hydroxylated monoclinic ZrO2 (-111) facet with 4.5 μ-OH groups per nm², surface Zr atom (bonded to 6 O, and to N of the adsorbate; 1.5 Å below the adsorbate-free surface's top heavy atom; one of 2 alike) beside intact adsorbed Sn(NMe2)4, adsorbate coverage of 0.75 per nm² / r2SCAN ΔSCF on r2SCAN+rVV10 geometries (remark: its lab check passed, but had no case like this; a bond of the surface opens; less sure, as electrons probably drifted into a level that the hole pulls down; less sure for a transition metal in a compound) / ΔE_B(Zr 3d5/2) relative to the substrate line -0.10 eV / screening component of the substrate-referenced zirconium 3d5/2 binding-energy shift -0.03 eV
fluorinated monoclinic HfO2(-111) with a surface F density of 18.3 × 10¹⁴ cm⁻², Zr atom (bonded to 4 N, and to 2 F of the surface) of intact adsorbed Zr(NMe2)4, adsorbate coverage of 0.76 per nm² / HSE06 ΔSCF on r2SCAN+rVV10 geometries (remark: not checked against measurements; the surface is metastable, as it has a lower form; a bond of the surface opens; less sure for a transition metal in a compound) / Zr 3d5/2 CLS relative to Zr bonded to 4 N in gaseous TDMAZ 2.66 eV
bare Ge(100), with buckled dimers (p(2×2)), Zr atom (in C6H18N3Zr; bonded to 3 N, and to 2 Ge of the surface) of the adsorbed product of the step Zr(NMe2)4 → Zr(NMe2)3* + NMe2*, coverage 0.78 per nm² / HSE06 ΔSCF on r2SCAN+rVV10 geometries (remark: not checked against measurements; the product may have lower forms; less sure, as electrons probably drifted into a level that the hole pulls down; less sure for a transition metal in a compound) / Zr 3d5/2 CLS relative to Zr bonded to 4 N in gaseous TDMAZ 0.06 eV
amorphous InGaZnO4 surface with OH at an areal density of 6.9 nm⁻², Zr atom (in C4H13N2OZr; bonded to O and 2 N, and to 2 O of the surface) of the adsorbed product of the step O-Zr(NMe2)3* + H2O → O-Zr(NMe2)2(OH)* + HNMe2 (earlier: Zr(NMe2)4 binds at O-H and loses NMe2 as HNMe2), adsorbate coverage of 0.86 per nm² / r2SCAN ΔSCF on r2SCAN+rVV10 geometries (remark: not checked against measurements; one small patch, and a learned potential made the glass; the surface is metastable, as it has a lower form; the product may have lower forms; less sure for a transition metal in a compound) / Zr 3d5/2 CLS relative to Zr bonded to 4 N in gaseous TDMAZ 0.69 eV / initial-state part of the Zr 3d5/2 shift (relative to Zr bonded to 4 N in gaseous Zr(NMe2)4) 1.24 eV / final-state (screening) part of the Zr 3d5/2 shift (relative to Zr bonded to 4 N in gaseous Zr(NMe2)4) -0.55 eV
amorphous SiO2 with 4.1 OH per nm², Zr atom (in C6H16N2Zr; bonded to 2 N, and to 2 O of the surface) of the adsorbed product of the step O-H* + O-Zr(NEtMe)3* → (O)2Zr(NEtMe)2* + HNEtMe (earlier: Zr(NEtMe)4 binds at O-H and loses NEtMe as HNEtMe), coverage 0.69 per nm² / r2SCAN ΔSCF on r2SCAN+rVV10 geometries (remark: not checked against measurements; one small patch, and a learned potential made the glass; the surface is metastable, as it has a lower form; the product may have lower forms; less sure for a transition metal in a compound) / core-level Zr 3d5/2 binding-energy shift (relative to Zr bonded to 4 N in gaseous Zr(NEtMe)4) 1.52 eV / initial-state part of the Zr 3d5/2 shift (relative to Zr bonded to 4 N in gaseous Zr(NEtMe)4) 1.79 eV / final-state (screening) part of the Zr 3d5/2 shift (relative to Zr bonded to 4 N in gaseous Zr(NEtMe)4) -0.27 eV
amorphous Ta2O5 surface with OH at an areal density of 4.7 nm⁻², Zr atom (in C6H18N3Zr; bonded to 3 N, and to 2 O of the surface) of the adsorbed product of the step O-H* + Zr(NMe2)4 → O-Zr(NMe2)3* + HNMe2, adsorbate coverage of 0.79 per nm² / PBEsol ΔSCF on r2SCAN+rVV10 geometries (remark: not checked against measurements; one small patch, and a learned potential made the glass; the surface is metastable, as it has a lower form; the product may have lower forms; less sure for a transition metal in a compound) / Zr 3d5/2 CLS relative to Zr bonded to 4 N in gaseous TDMAZ 0.08 eV
H/Si0.5Ge0.5(100)-(2×1) with two H per dimer, one on each atom, Zr atom (in Cl3Zr; bonded to 3 Cl, and to Si of the surface) of the adsorbed product of the step Si-H* + ZrCl4 → Si-ZrCl3* + HCl, adsorbate coverage of 0.82 per nm² / r2SCAN ΔSCF on r2SCAN+rVV10 geometries (remark: not checked against measurements; one random arrangement of the alloy; the product may have lower forms; less sure, as electrons probably drifted into a level that the hole pulls down; less sure for a transition metal in a compound) / Zr 3d5/2 BE shift from Zr with 4 bonded Cl neighbors in ZrCl4 vapor -3.16 eV / core-hole screening part of the Zr 3d5/2 CLS relative to Zr coordinated to 4 Cl in an isolated ZrCl4 molecule -2.49 eV